Compound; System; Functional; Remark; Result
non-crystalline Ga-Zn oxide of metal composition Ga:Zn = 2:1; "O atom (bonded to 3 Ga; 3.06 Å from the defect) at an O vacancy (charge 0; the missing O was bonded to 2 Ga and 1 Zn; nearest metals Ga at 1.5 Å, Ga at 1.7 Å, Zn at 2.6 Å, Zn at 3.2 Å and Ga at 3.6 Å)"; HSE06 on r2SCAN geometries; "such values missed their lab check; a learned potential made the glass"; quadrupole coupling C_Q of ¹⁷O 6.17 MHz
non-crystalline Ga-Zn oxide of metal composition Ga:Zn = 5:1; Ga atom (bonded to 4 O at 1.82 to 1.86 Å) (the highest in coupling of 3 such), defect-free, quenched sample 3; r²SCAN; "such values missed their lab check; a learned potential made the glass"; "quadrupole coupling C_Q of ⁷¹Ga 15.4 MHz; field-gradient asymmetry η 0.81"